amorphous Si3N4, Rh on Si's site, mean over sites by DFT-HSE06 (remark: this method missed its lab check in oxides; a learned potential made the glass) => E_t − E_V, vertical transition +1 → 0 1.51 eV, +1 → 0 charge transition level below the conduction band bottom, atoms fixed in the relaxed structure of charge state +1 2.72 eV, E_t − E_V, vertical transition 0 → +1 0.13 eV, 0 → +1 charge transition level below the conduction band bottom, atoms fixed in the relaxed structure of charge state 0 4.12 eV, E_t − E_V, vertical transition 0 → -1 2.38 eV, 0 → -1 charge transition level below the conduction band bottom, atoms fixed in the relaxed structure of charge state 0 1.83 eV